1. the gas-phase protolysis WBr4I + HI → WBr3I2 + HBr: PW6B95-D3(BJ)//ωB97X-D3(BJ) (remark: the same calculation in ωB97M-V missed its lab check on transition metals' reaction enthalpies; strong spin-orbit coupling is left out) molar reaction enthalpy ΔrH at T = 298 K 1.0 kJ mol⁻¹
2. abstraction reaction AlH(CH3)2 + CF3 → Al(CH3)2 + CHF3 in the gas phase: PBE0-D3(BJ)//ωB97X-D3(BJ) molar reaction enthalpy ΔrH at T = 298 K -88.9 kJ mol⁻¹
3. reaction SiH(CH3)2(N(CH3)2)(g) + H2(g) → SiH2(CH3)(N(CH3)2)(g) + CH4(g): PW6B95-D3(BJ)//ωB97X-D3(BJ) molar reaction enthalpy ΔrH at T = 298 K -13.2 kJ mol⁻¹
4. gas-phase ligand exchange Ru(EtCp)(dmpd) + AlCl3 → Ru(dmpd)Cl + Al(EtCp)Cl2, dmpd: 2,4-dimethylpentadienyl: ωB97M-V//ωB97X-D3(BJ) (remark: not checked against measurements) molar reaction enthalpy ΔrH at T = 298 K 201.9 kJ mol⁻¹, ΔGr at 1 bar and 100 °C 188.8 kJ mol⁻¹, ΔGr at 1 bar and 200 °C 185.8 kJ mol⁻¹, ΔGr at 1 bar and 300 °C 182.8 kJ mol⁻¹, ΔGr at 1 bar and 400 °C 179.9 kJ mol⁻¹
5. protolytic elimination of HCl from Sn(OH)Cl3 + H2O to form Sn(OH)2Cl2 in the gas phase: r2SCAN-D4//ωB97X-D3(BJ) molar reaction enthalpy ΔrH at T = 298 K 52.0 kJ mol⁻¹
6. the gas-phase ligand exchange MoOF4 + SiH2I2 → MoOF3I + SiH2FI: PW6B95-D3(BJ)//ωB97X-D3(BJ) (remark: not checked against measurements) molar reaction enthalpy ΔrH at T = 298 K -35.5 kJ mol⁻¹
7. gas-phase abstraction Mo(PhEt)2 + CH3 → Mo(cyclo[C(CH2CH2)CHCHCHCHCH])(PhEt) + CH4, PhEt: ethylbenzene: PBE0-D3(BJ)//ωB97X-D3(BJ) (remark: the same calculation in ωB97M-V missed its lab check on transition metals' reaction enthalpies) molar reaction enthalpy ΔrH at T = 298 K -17.0 kJ mol⁻¹
8. protolytic elimination of HI from Hf(CH3O)I3 + CH3OH to form Hf(CH3O)2I2 in the gas phase: ωB97M-V//ωB97X-D3(BJ) (remark: this method missed its lab check on transition metals' reaction enthalpies) molar reaction enthalpy ΔrH at T = 298 K -12.9 kJ mol⁻¹, ΔGr at 1 bar and 100 °C -11.3 kJ mol⁻¹, ΔGr at 1 bar and 200 °C -10.6 kJ mol⁻¹, ΔGr at 1 bar and 300 °C -10.0 kJ mol⁻¹, ΔGr at 1 bar and 400 °C -9.4 kJ mol⁻¹
9. the gas-phase protolysis Nb(NH2)F4 + NH3 → Nb(NH2)2F3 + HF: r2SCAN-D4//ωB97X-D3(BJ) (remark: the same calculation in ωB97M-V missed its lab check on transition metals' reaction enthalpies) molar reaction enthalpy ΔrH at T = 298 K 83.5 kJ mol⁻¹
10. gas-phase protolysis MoCp2Cl2 + CH3OH → Mo(CH3O)CpCl2 + CpH: PBE0-D3(BJ)//ωB97X-D3(BJ) (remark: the same calculation in ωB97M-V missed its lab check on transition metals' reaction enthalpies) molar reaction enthalpy ΔrH at T = 298 K 59.9 kJ mol⁻¹
11. gas-phase oxidative addition Rh(hfac)(CO)2 + CH4 → RhH(hfac)(CH3)(CO)2, hfac: hexafluoroacetylacetonate: ωB97M-V//ωB97X-D3(BJ) (remark: this method missed its lab check on transition metals' reaction enthalpies) molar reaction enthalpy ΔrH at T = 298 K 97.1 kJ mol⁻¹, ΔGr at 1 bar and 100 °C 144.9 kJ mol⁻¹, ΔGr at 1 bar and 200 °C 158.0 kJ mol⁻¹, ΔGr at 1 bar and 300 °C 170.9 kJ mol⁻¹, ΔGr at 1 bar and 400 °C 183.6 kJ mol⁻¹
12. gas-phase silyl group transfer between CrO2Cl2 and Si2Cl6 producing CrO2(SiCl3)Cl and SiCl4: PW6B95-D3(BJ)//ωB97X-D3(BJ) (remark: not checked against measurements; a species has a lower, rearranged form) molar reaction enthalpy ΔrH at T = 298 K -42.6 kJ mol⁻¹
13. gas-phase ligand exchange Ta((CH3)3CN)(N(CH3)2)3 + SiH2Cl2 → TaH((CH3)3CN)(N(CH3)2)2 + SiHCl2N(CH3)2: r2SCAN-D4//ωB97X-D3(BJ) (remark: not checked against measurements) molar reaction enthalpy ΔrH at T = 298 K 17.4 kJ mol⁻¹
14. gas-phase protolysis Cu(P(CH3)3)(acac) + N2H4 → Cu(P(CH3)3)(NH2NH) + Hacac, Hacac: acetylacetone (enol), acac: acetylacetonate: ωB97M-V//ωB97X-D3(BJ) (remark: this method missed its lab check on transition metals' reaction enthalpies) molar reaction enthalpy ΔrH at T = 298 K 116.6 kJ mol⁻¹, ΔGr at 1 bar and 100 °C 106.4 kJ mol⁻¹, ΔGr at 1 bar and 200 °C 103.6 kJ mol⁻¹, ΔGr at 1 bar and 300 °C 100.9 kJ mol⁻¹, ΔGr at 1 bar and 400 °C 98.1 kJ mol⁻¹
15. gas-phase abstraction Cu(P(CH3)3)Cp + OH → Cu(P(CH2)(CH3)2)Cp + H2O: ωB97M-V//ωB97X-D3(BJ) (remark: this method missed its lab check on transition metals' reaction enthalpies) molar reaction enthalpy ΔrH at T = 298 K -68.0 kJ mol⁻¹, ΔGr at 1 bar and 100 °C -75.6 kJ mol⁻¹, ΔGr at 1 bar and 200 °C -77.8 kJ mol⁻¹, ΔGr at 1 bar and 300 °C -80.0 kJ mol⁻¹, ΔGr at 1 bar and 400 °C -82.2 kJ mol⁻¹
16. bimolecular oxidative-addition reaction between Ru(CO)3(g) and H2S(g) producing RuH(SH)(CO)3(g): CCSD(T)//ωB97X-D3(BJ) (remark: the same calculation in ωB97M-V missed its lab check on transition metals' reaction enthalpies) molar reaction enthalpy ΔrH at T = 298 K -195.9 kJ mol⁻¹